Task: estimate the r2SCAN meta-GGA result for Sn at the Ga position (Sn_{Ga}) in Co₇Ga in Fm3̄m, #225 (1 out of 4).
Answer: length of lattice vector a 7.144 Å, average distance from the impurity site to the 12 nearest atoms 2.590 Å and ΔV/V (per-atom volumes) 1.858 %

Task: estimate the r2SCAN+D3(BJ) result for I at the Cl position (I_{Cl}) (site 2 of 2) in InClBr₂ in P1, #1 (1 out of 8).
Answer: length of lattice vector a 6.647 Å, b 6.686 Å, c-axis lattice parameter 6.725 Å, average distance from the impurity site to the 2 nearest atoms 2.863 Å and ΔV/V (per-atom volumes) 2.131 %

Q: What does r2SCAN meta-GGA give for B at the C position (B_{C}) (site 3 of 4) in Hf₂TiC₃ in P3̄m1, #164 (1 out of 24)?
A: The length of lattice vector a is 3.223 Å, the c-axis lattice parameter is 15.71 Å, the average distance from the impurity site to the 6 nearest atoms is 2.334 Å and the ΔV/V (per-atom volumes) is 0.401 %.

Q: What does r2SCAN meta-GGA give for Zr at the Ta position (Zr_{Ta}) (site 1 of 2) in TiTaC in R3m, #160 (1 out of 8)?
A: The length of lattice vector a is 6.144 Å, the c-axis lattice parameter is 15.06 Å, the average distance from the impurity site to the 3 nearest atoms is 2.291 Å and the ΔV/V (per-atom volumes) is 1.553 %.

Task: estimate the r2SCAN meta-GGA result for substitutional Pd (Pd_{Fe}) in ferrite (elemental iron) (doped with 3.12% palladium).
Answer: length of lattice vector a 2.877 Å, average distance from the impurity site to the 8 nearest atoms 2.543 Å and ΔV/V (per-atom volumes) 1.002 %

Task: estimate the r2SCAN meta-GGA result for NiAgAl2 in P4/mmm.
Answer: length of lattice vector a 2.895 Å, c-axis lattice parameter 6.643 Å, volumetric mass density 6.577 g/cm^3, average nearest-neighbour interatomic distance 2.561 Å and smallest interatomic separation 2.478 Å

Task: estimate the r2SCAN meta-GGA result for MnAuZn₆ in P4/mmm, #123.
Answer: length of lattice vector a 3.983 Å and c-axis lattice parameter 7.238 Å

Q: What does DFT (PBEsol) give for Se at the Cl position (Se_{Cl}) in UNCl (uranium nitride chloride) in P4/nmm, #129 (doped with 6.25% selenium)?
A: The length of lattice vector a is 3.814 Å, the c-axis lattice parameter is 6.951 Å, the average distance from the impurity site to the 13 nearest atoms is 3.180 Å and the ΔV/V (per-atom volumes) is -0.329 %.